- SiH3OC(CH3)(CHC(CH3)(O))* → acac* + SiH3* on the Si-terminated IrSi(011) surface (b < a < c), acac: acetylacetonate: optB88-vdW//rev-vdW-DF2 (remark: the same calculation in rev-vdW-DF2 missed its lab check; the path may rise further; it probably has a faster way to split; only an estimate, as no saddle converged; further bonds break past the saddle) energy of the activated complex relative to the reactant in the gas phase -0.72 eV
- interstitial Cu in a-Si:H with 10 at.% H, 0 charge state, average over supercells: DD-PBE0 on r2SCAN geometries (remark: not checked against measurements; a learned potential made the glass; charge or spin leaves the guest in some cells; an electronic state is unsure; a saddle is unconfirmed) barrier to diffuse 10 Å from its lowest-energy site 1.17 eV
- *Al(CH3)ClF → *Al(CH3)F + *Cl on the Al/Rh-terminated RhAl(110) facet: optB88-vdW//rev-vdW-DF2 (remark: this method puts whole depositions too far uphill) reaction energy E_rxn, non-interacting separate adsorbates 0.00 eV
- In-Zn-O in the amorphous phase (In:Zn at. ratio 2:1), In atom (bonded to 5 O at 2.05 to 2.20 Å), defect-free quenched configuration #1: r2SCAN (remark: such values missed their lab check, which had only other elements; a learned potential made the glass) ¹¹⁵In quadrupolar coupling constant C_Q -212 MHz, asymmetry ηQ of the quadrupole coupling tensor 0.37
- elementary step *H2 → 2 *H on Ru(10-15) in the presence of 2.4 adsorbed EtCp per nm², in-plane cell area 1.69 nm²: harmonic transition-state theory on RPBE//rev-vdW-DF2 log10 of the reverse rate constant in s⁻¹ at 300 °C, per site at unit coverages 7.0, log10 of the reactive sticking coefficient at 300 °C, neglecting site blocking by the layer -2.8
- gas-phase ion-pair formation e⁻ + SiH3(SMe) → SiH2(SMe)⁺ + H⁻ + e⁻: r2SCAN-D4//ωB97X-D3(BJ) (remark: not checked against measurements) thermochemical threshold at 0 K 10.00 eV
- germanium (Ge), substitutional Si atom complexed with a H interstitial, at the measured lattice, charge -1, C3v symmetry, local vibrational mode: the 2nd highest of 3, a bend or wag of H across its bond to Si, 2-fold degenerate: RPBE (remark: the cell may be too small) harmonic frequency calculated in the 64-atom host supercell with one k-point 785 cm^-1
- random fcc Cu0.25Pd0.75 solid solution: r2SCAN lattice constant a 3.840 Å, Cu-Cu bond length (average) 2.694 Å, average Cu-Pd bond length, d_avg 2.686 Å, Pd-Pd bond length (average) 2.739 Å